{"formula": "Lu3AlO", "sg": "Pm-3m", "xc": "HSE06", "mean density of states in a window of roughly ±0.2 eV centred on E_F [states/eV per atom]": 0.527}
{"formula": "CaLu2TiP4", "sg": "P2/m", "xc": "HSE06", "mean density of states in a window of roughly ±0.2 eV centred on E_F [states/eV per atom]": 0.097}
{"formula": "In3Sc2P5", "sg": "R-3m", "xc": "PBEsol", "mean density of states in a window of roughly ±0.2 eV centred on E_F [states/eV per atom]": 0.224}
{"formula": "orthorhombic BaIrGa2", "sg": "No. 65", "xc": "BEEF-vdW", "mean density of states in a window of roughly ±0.2 eV centred on E_F [states/eV per atom]": 0.654}
{"formula": "orthorhombic Ba3Cu", "sg": "No. 65", "case": "in the Ba3Ni lattice", "xc": "PBEsol", "mean density of states in a window of roughly ±0.2 eV centred on E_F [states/eV per atom]": 1.318, "average band velocity magnitude at E_F [10⁵ m/s]": 2.343}
{"formula": "hexagonal Ba2PdNiSb2", "sg": "No. 187", "xc": "LDA", "mean density of states in a window of roughly ±0.2 eV centred on E_F [states/eV per atom]": 0.917, "maximum atom-resolved spin moment [μB]": 0.000}
{"formula": "orthorhombic Nb3WCo2Ge3", "sg": "No. 38", "xc": "HISS", "mean density of states in a window of roughly ±0.2 eV centred on E_F [states/eV per atom]": 0.248, "degree of spin polarisation around E_F [%]": -3.54, "maximum atom-resolved spin moment [μB]": 1.671}
{"formula": "orthorhombic Ti3Mo", "sg": "No. 63", "xc": "LAK", "remark": "doubtful: the average over energy may be far from the value at the Fermi level itself, and can even change the other way", "mean density of states in a window of roughly ±0.2 eV centred on E_F [states/eV per atom]": 1.261}
{"formula": "monoclinic Sc2CoAlGe", "sg": "No. 12", "xc": "PBEsol", "mean density of states in a window of roughly ±0.2 eV centred on E_F [states/eV per atom]": 0.708}
{"formula": "orthorhombic Y4BiSb3", "sg": "No. 65", "case": "P = 2 GPa", "xc": "OFR2", "mean density of states in a window of roughly ±0.2 eV centred on E_F [states/eV per atom]": 0.125}
{"formula": "cubic In7Te", "sg": "No. 225", "case": "uniaxial strain ∥ [111]: -1.6%", "xc": "r2SCAN+SOC", "remark": "doubtful: the k-mesh, or the interpolation on it, may be too coarse", "mean density of states in a window of roughly ±0.2 eV centred on E_F [states/eV per atom]": 0.360}
{"formula": "Cu6In2BiSb", "sg": "P-6m2", "xc": "optPBE-vdW", "mean density of states in a window of roughly ±0.2 eV centred on E_F [states/eV per atom]": 0.442}
{"formula": "Ti3AsO2", "sg": "P-3m1", "xc": "OFR2", "mean density of states in a window of roughly ±0.2 eV centred on E_F [states/eV per atom]": 0.793}
{"formula": "tetragonal Sr2FeTaO6", "sg": "No. 123", "xc": "vdW-DF-cx", "mean density of states in a window of roughly ±0.2 eV centred on E_F [states/eV per atom]": 0.270, "degree of spin polarisation around E_F [%]": -43.62, "maximum atom-resolved spin moment [μB]": 3.150}
{"formula": "orthorhombic EuPtAl2", "sg": "No. 63", "xc": "r²SCAN", "mean density of states in a window of roughly ±0.2 eV centred on E_F [states/eV per atom]": 1.211, "degree of spin polarisation around E_F [%]": 67.90, "maximum atom-resolved spin moment [μB]": 6.481}
{"formula": "rhombohedral Sc4NiZnAlGa", "sg": "No. 160", "xc": "MVS", "mean density of states in a window of roughly ±0.2 eV centred on E_F [states/eV per atom]": 0.498}